{"compound": "Ti on Si's site with added H near the interface of nitrided SiO2 on the polar faces of 4H-SiC", "system": "3.1 Å into the 4H-SiC from interface 1, the Si face, (0001), of 4H-SiC against nitrided SiO2", "method": "TASK", "remark": "one site in one model; its depth differs with its charge; not checked against measurements", "+1/-1 trap level above the valence band edge of 4H-SiC [eV]": 0.99}
{"compound": "V_Si near the interface of Al₂O₃ on the 4H polytype of SiC, (0001) face", "system": "3.3 Å into 4H-SiC from interface 1 (Si face, (0001), 4H-SiC/Al₂O₃), site bonded to 4 C", "method": "TASK", "remark": "one site in one model; the defect moves or rebonds away from this site; the same calculation in HSE06 missed its lab check", "+2/+1 trap level above the valence band edge of 4H-SiC [eV]": 1.09, "+1/-1 trap level above the valence band edge of 4H-SiC [eV]": 1.51}